Simulation summary

aqueous etch step in which HF breaks the Si-O bond of the Al-silicate cluster SiF₃-OAl(OH)₂(H₂O), 3 added explicit waters, c(etchant) = 1 mol/L, along the associative path by ωB97M-V/C-PCM//B3LYP-D4 (remark: this method missed its lab check; the metal has fewer neighbors than in many solids, so may react far more easily than its film; the metal may hold too few waters; forms with a further bridge, which can be much lower, were left out) => Gibbs free energy of activation ΔG‡ at 25 °C for the greatest climb from the reactants or any previously reached minimum 40.7 kJ mol⁻¹, base-10 logarithm of the per-bond Eyring rate in s⁻¹ at 25 °C and an etchant concentration of 1 mol L⁻¹ 5.7